Task: estimate the PET-MAD-S 1.6 (machine-learned potential) result for InGa4P2As3 (R3m).
Answer: formation energy from the elements -0.43 eV/atom

Q: What does SevenNet-l3i5+D3(BJ) (machine-learned potential) give for Cs3TaO8 (I-42m)?
A: The formation energy from the elements is -1.50 eV/atom.